Calculated properties

crystal & theory & remark & ΔE$_{el}$ for the reaction [eV] & Gibbs reaction energy at 200 °C, all gases at 1 bar each [eV] & Gibbs reaction energy at 300 °C, all gases at 1 bar each [eV] & Gibbs reaction energy at 400 °C, all gases at 1 bar each [eV] \\
\hline
MoBr$_4$(g) → Mo(s) + 2 Br$_2$(g) & rev-vdW-DF2 & this method missed its lab check, putting depositions too far uphill & 2.59 & 2.11 & 2.02 & 1.93 \\
reaction RuCp2(g) + 6 O3(g) → Ru(s) + 8 CO2(g) + 2 CO(g) + 5 H2(g) & RPBE//rev-vdW-DF2 & this method missed its lab check, putting depositions too far uphill & -42.78 & -48.55 & -49.62 & -50.68 \\